Calculated properties

Within r2SCAN, Ag2Mn2NiO6 [R3] (under 2 GPa pressure) (remark: doubtful) is found to have a hole effective mass (harmonic mean over directions) of 4.890 mₑ. ordered In0.8Al0.2P0.2Sb0.8 [R3m] was studied in HSE06, where its theoretical energy gap equals 0.0 eV. Within mBEEF, Sc4Sb2PSe [P4/mmm] is found to have an E_f of -1.3 eV atom⁻¹. Within HSE06, Al2Cu2NiPtTi2 [P-4m2] (remark: without LO-TO splitting) is found to have a maximum zone-center phonon frequency (no LO-TO splitting) of 332 1/cm.